Calculated properties

MoSiC2 in P63mc, +2% biaxial strain in the (0001) plane, other dimensions held by LDA (remark: doubtful: the average over energy may be far from the value at the Fermi level itself, and can even change the other way) → mean density of states in a window of roughly ±0.2 eV centred on E_F 0.352 states/eV per atom
HfTaTe4, two-dimensional structure, +1% biaxial strain in its plane by vdW-DF2 → mean density of states in a window of roughly ±0.2 eV centred on E_F 0.527 states/eV per atom
copper(II) sulphide, two-dimensional structure, on the lattice of FeS by LDA → mean density of states in a window of roughly ±0.2 eV centred on E_F 0.926 states/eV per atom
BaNi2PAs in P4mm, +0.8% uniaxial strain along [110] by PBE → mean density of states in a window of roughly ±0.2 eV centred on E_F 0.785 states/eV per atom, electron spin polarization in an energy window around E_F -43.61 %, largest local spin magnetic moment μ_spin 0.211 μ_B, strain energy per atom 0.210 meV per atom, longitudinal stress in uniaxial tension (+) or compression (−) 0.475 GPa
TiVO4 in Cmmm, +1% uniaxial strain along [001] by PW91 → mean density of states in a window of roughly ±0.2 eV centred on E_F 0.510 states/eV per atom, electron spin polarization in an energy window around E_F 97.86 %, largest local spin magnetic moment μ_spin 0.914 μ_B
AuSn8Sb in C222, -2.4% biaxial strain in the (001) plane, other dimensions held by r2SCAN (remark: doubtful: the k-mesh, or the interpolation on it, may be too coarse) → mean density of states in a window of roughly ±0.2 eV centred on E_F 0.472 states/eV per atom
B2 ruthenium monoaluminide, +1.5% biaxial strain in the (111) plane, other dimensions held by AM05 → mean density of states in a window of roughly ±0.2 eV centred on E_F 0.808 states/eV per atom, avg. Fermi velocity v_F 5.483 10⁵ m/s, strain energy per atom 9.728 meV per atom, mean in-plane stress σ_∥ (positive = tensile) 7.433 GPa
Pt5PdGe2Si in Amm2, at 3 GPa by TPSS → mean density of states in a window of roughly ±0.2 eV centred on E_F 0.210 states/eV per atom
PtMoTe4 in P-6m2, +1% biaxial strain in the (0001) plane by rev-vdW-DF2 → mean density of states in a window of roughly ±0.2 eV centred on E_F 0.497 states/eV per atom, mean in-plane stress σ_∥ (positive = tensile) 0.823 GPa
TiNbSiGe in Pmm2, -1% biaxial strain in the (001) plane by r2SCAN → mean density of states in a window of roughly ±0.2 eV centred on E_F 0.473 states/eV per atom, strain energy per atom 3.718 meV per atom, mean in-plane stress σ_∥ (positive = tensile) -3.785 GPa
WTaCSi in R3m by r2SCAN → mean density of states in a window of roughly ±0.2 eV centred on E_F 0.695 states/eV per atom, avg. Fermi velocity v_F 4.355 10⁵ m/s
Ta2NbSi6 in C222 by PBEsol → mean density of states in a window of roughly ±0.2 eV centred on E_F 0.347 states/eV per atom
BaCaRuO4 in I4mm, -1% biaxial strain in the (001) plane by PBEsol → mean density of states in a window of roughly ±0.2 eV centred on E_F 0.476 states/eV per atom, strain energy per atom 3.033 meV per atom, mean in-plane stress σ_∥ (positive = tensile) -3.672 GPa
SrCu2O3 in Cmmm, at 4.5 GPa by r2SCAN → mean density of states in a window of roughly ±0.2 eV centred on E_F 0.300 states/eV per atom
TiMoCoAl in Pmmm, +1.5% biaxial strain in the (010) plane by r2SCAN+rVV10 → mean density of states in a window of roughly ±0.2 eV centred on E_F 1.059 states/eV per atom, avg. Fermi velocity v_F 3.109 10⁵ m/s, strain energy per atom 5.594 meV per atom, mean in-plane stress σ_∥ (positive = tensile) 4.372 GPa
TiC in Fm-3m, on the lattice of HfC by PBEsol → mean density of states in a window of roughly ±0.2 eV centred on E_F 0.177 states/eV per atom, avg. Fermi velocity v_F 5.293 10⁵ m/s, isotropic shear modulus μ (Hill approximation) 99.16 GPa, E_Hill 223.4 GPa, elastic constant C11 183.3 GPa, elastic constant C12 57.98 GPa [expt.: unstrained TiC (cubic, Fm-3m): shear modulus = 182 GPa (polycrystal, 293 K, isotropic average from single-crystal data), Young's modulus = 460 GPa]